Computed values

Co2 Ni4 Pd1 Pt1 (Pmmm), under uniaxial strain of +1% in the [100] direction, other dimensions fixed by MS-PBEl (remark: doubtful: the cells may be in different spin or electronic states, so their differences needn't come from the stated change) → density of states N(E) averaged over approximately EF ± 0.2 eV 0.929 states/eV per atom, degree of spin polarisation around EF -69.39 %, maximum local spin moment 2.047 μ_B
B6 La1 (Pm-3m), constrained to the CaB6 lattice by HSE → density of states N(E) averaged over approximately EF ± 0.2 eV 0.107 states/eV per atom
Ce1 In1 Rh1 (P-62m), (0001) biaxial strain, ε∥ = +1.5%, ε⊥ = 0 by r²SCAN → density of states N(E) averaged over approximately EF ± 0.2 eV 1.375 states/eV per atom, strain energy per atom 5.894 meV per atom, half-trace of the in-plane stress tensor (compression negative) 3.227 GPa
Ce2 In2 La1 (Imm2), uniaxial strain ∥ [100]: -1.6% by r²SCAN → density of states N(E) averaged over approximately EF ± 0.2 eV 1.085 states/eV per atom, degree of spin polarisation around EF 44.44 %, maximum local spin moment 0.919 μ_B
Al1 Co1 Ru2 (P4/mmm) by optPBE-vdW → density of states N(E) averaged over approximately EF ± 0.2 eV 1.332 states/eV per atom, average electron speed at the Fermi level 2.398 10⁵ m/s, degree of spin polarisation around EF -44.29 %, Hill shear modulus 96.77 GPa, E_Hill 252.8 GPa, C11 367.6 GPa
Mo1 Nb1 Te6 Ti1 (P3m1) by LDA → density of states N(E) averaged over approximately EF ± 0.2 eV 0.536 states/eV per atom
Sc5AsTe4 (Immm) by BLYP → density of states N(E) averaged over approximately EF ± 0.2 eV 0.902 states/eV per atom
Nb8 V1 (I4/mmm), uniaxial strain ∥ [001]: -0.8% by r²SCAN → density of states N(E) averaged over approximately EF ± 0.2 eV 1.421 states/eV per atom, strain energy per atom 0.562 meV per atom, stress along the uniaxial loading direction (positive for tension) -1.152 GPa
SnSe3 (P4/nmm) by GGA-PBEsol (remark: doubtful) → density of states N(E) averaged over approximately EF ± 0.2 eV 0.371 states/eV per atom
Co1 Mn1 Ni2 Pd2 (P2/m) by GGA-PBEsol → density of states N(E) averaged over approximately EF ± 0.2 eV 1.112 states/eV per atom, degree of spin polarisation around EF -26.72 %, maximum local spin moment 3.226 μ_B
Ru3 V1 (Pm-3m) by MS-B86bl → density of states N(E) averaged over approximately EF ± 0.2 eV 1.133 states/eV per atom, average electron speed at the Fermi level 4.496 10⁵ m/s
Fe1 Pt4 Zn1 (P4/mmm) by SOGGA11 → density of states N(E) averaged over approximately EF ± 0.2 eV 0.617 states/eV per atom, degree of spin polarisation around EF -20.83 %, maximum local spin moment 2.989 μ_B
Se2 Ta1 (R-3m) by r2SCAN+D3(BJ) → density of states N(E) averaged over approximately EF ± 0.2 eV 0.524 states/eV per atom, Hill shear modulus 27.27 GPa, E_Hill 67.50 GPa, C11 143.2 GPa, C12 27.31 GPa, C13 11.51 GPa
Ag1 Sr5 (P4/mmm), (100) biaxial strain, ε∥ = +2%, ε⊥ = 0 by HSE → density of states N(E) averaged over approximately EF ± 0.2 eV 0.991 states/eV per atom, half-trace of the in-plane stress tensor (compression negative) 0.645 GPa
Al2 C2 Nb1 Zr3 (P3m1), (0001) biaxial strain, ε = +2% by GGA-PBEsol → density of states N(E) averaged over approximately EF ± 0.2 eV 0.374 states/eV per atom, strain energy per atom 10.44 meV per atom, half-trace of the in-plane stress tensor (compression negative) 5.090 GPa
Nb2Hf2C3 (R3m) by SG4 → density of states N(E) averaged over approximately EF ± 0.2 eV 0.408 states/eV per atom